elementary step AlH(CH₃)₂* → Al(CH₃)₂* + H* on NiAl(110) (Al/Ni termination, CH₃ precoverage 5.3 nm⁻²), supercell area of 0.94 nm² / harmonic transition-state theory on rev-vdW-DF2 (remark: this method missed its lab check on clean surfaces' barriers) / log10 of the forward rate constant in s⁻¹ (200 °C) 10.8 / log10 of the forward rate constant in s⁻¹ (300 °C) 11.2 / log10 of the forward rate constant in s⁻¹ (400 °C) 11.5 / log10 of the backward rate constant in s⁻¹ (300 °C, per site at unit coverages) 10.3 / log10 of the reaction probability per collision from the gas (300 °C, if the layer doesn't block it) 0.0